DFT results

Calculations on a (10-10)-oriented surface of Cs₂ClBr [R-3m, no. 166] (5.9 Å thick film) with HSE06@PBE yield an ionization energy of 6.24 eV.